Computed values

1. α-cristobalite SiO2(101) with 4.9 F per nm², etch step (*O)3SiF + HF(g) → (*O)2SiF2 + *OH (HF breaking the Si-O back bond), 1.63 nm² cell: r2SCAN+rVV10 (remark: charges from the smooth valence density) net Bader charge on the atoms originating from the gas at the transition state -0.09 e, sum of the Bader charges of the atoms from the gas phase (products adsorbed) -0.14 e